DFT results

WVS4 [P-6m2] by optB88-vdW => magnetic moment 0.10 μB per atom
Heusler MnPd$_2$Ge [Fm$\bar{3}$m], +3% biaxial strain in the (001) plane, other dimensions held by DFT (PBEsol) => magnetic moment 1.05 μB per atom; vs expt.: unstrained MnPd2Ge (Fm-3m): saturation moment per atom 0.8 μB
copper(II) bromide, ultrathin sheet by DFT (PBE) => magnetic moment 0.00 μB per atom
rhombohedral CrTaN$_2$ [R$\bar{3}$m] by DFT (PBEsol) => magnetic moment 0.43 μB per atom
hexagonal Co$_3$Pd [P$\bar{6}$m2] by vdW-DF2 => magnetic moment 1.33 μB per atom
Fe5Co3 [Cmmm], +1.5% biaxial strain in the (001) plane by DFT (PBE) => magnetic moment 2.28 μB per atom
rutile FeF2 [P42/mnm], on the lattice of MnF2 by r²SCAN0 => magnetic moment 0.00 μB per atom; vs expt.: FeF2 (amorphous): saturation moment per atom 1.3 μB (film, approximate; saturated at high field, below 21 K, magnetization)
MnGaSe2I [P2/m] by DFT (PBE) (remark: not the ground state) => magnetic moment 0.93 μB per atom